Within r2SCAN, CrAu14Ge (Amm2) is found to have a states at the Fermi level per eV per atom of its element (Cr 3d) of 0.55, a states at the Fermi level per eV per atom of its element (Au 5d) of 0.096, a states at the Fermi level per eV per atom of its element (Ge 4s) of 0.078 and a states at the Fermi level per eV per atom of its element (Ge 4p) of 0.58.